DFT results

BaSrH₂Se (Cmcm) was studied in r2SCAN, where its calculated VBM–CBM gap equals 2.94 eV.
AgCo₅Se₈ (Cm) was studied in r2SCAN, where its number of 4d electrons per silver atom in filled states equals 9.8, its band center ε_4d − EF of occupied Ag states equals -3.93 eV, its number of 3d electrons per cobalt atom in filled states equals 7.7, its band center ε_3d − EF of occupied Co states equals -1.98 eV, its number of 4p electrons per selenium atom in filled states equals 4.4 and its band center ε_4p − EF of occupied Se states equals -3.85 eV.
Within r2SCAN, BaPdZn₂ (R3m) is found to have a volume-normalised absorption cross-section of a small spherical particle in water over 400–700 nm of 34 μm²/μm³ and a volume-normalised absorption cross-section of a small spherical particle in water over 700–1350 nm of 6.3 μm²/μm³.
SrMg₂In₆ (Immm) was studied in r2SCAN, where its elastic modulus c11 equals 54.5 GPa, its elastic modulus c12 equals 26.5 GPa, its elastic modulus c13 equals 29.3 GPa, its elastic modulus c22 equals 76.1 GPa, its elastic modulus c23 equals 20.6 GPa and its elastic modulus c33 equals 95.6 GPa.
Within r2SCAN, SrCa(SO₄)₂ (P3̄m1) is found to have an electron density-of-states effective mass of 0.70 m_0, an effective DOS Nc (T = 300 K) of 1.5e+19 per cm³, a splitting between the lowest and second-lowest conduction bands of 0.99 eV, a hole effective mass mp* of 2.9 m_0, a hole density-of-states effective mass of 4.9 m_0 and a Nv at room temperature of 2.7e+20 per cm³.
CuGeP₂ (I4̄2d) was studied in r2SCAN, where its reflectance dip wavelength equals 600 nm and its reflectance at the dip equals 11 %.
Rb3Ce2CdS6 (C2/m) was studied in r2SCAN+rVV10, where its Vzz(Cd) equals 1.84 ×10²¹ V/m² and its electric field gradient asymmetry η at the cadmium nucleus equals 0.30.
Within r2SCAN, yttrium oxide nitrate hydroxide (P2₁) is found to have a formation energy of -2.07 eV atom⁻¹.
Au5Zn4 (P63/mcm) was studied in r2SCAN, where its cell volume per atom equals 16.0 A^3/atom.
MgPaI₆ (C2/m) was studied in r2SCAN+rVV10, where its electron effective mass along [101] equals 4.1 m_0 and its electron effective mass along [101̄] equals 18 m_0.
Within r2SCAN, La₃Mg₂Pd₆ (Im3̄m) is found to have a formation energy of -0.76 eV atom⁻¹.
Within r2SCAN, Pd₁₂GaSn₃ (P4/mmm) is found to have an ωp of 3.19 eV, a root-mean-square Fermi velocity of 3.12 ×10⁵ m/s, a product of electrical resistivity ρ and carrier mean free path λ of 17.9 ×10⁻¹⁶ Ω m², a ħω_p,min of 3.10 eV, a maximum plasma frequency of 3.24 eV and a best-axis ρλ of 17.6 ×10⁻¹⁶ Ω m².